Computed values

MoPt$_3$Cu$_2$ (P4/mmm, No. 123), (101)-oriented surface, film 5.3 angstroms in thickness | optB88-vdW | work function: 5.4 eV
Au$_3$Ag$_4$ (C2/m, No. 12), (100)-oriented surface, film 12.3 angstroms in thickness | optB86b-vdW | work function: 5.0 eV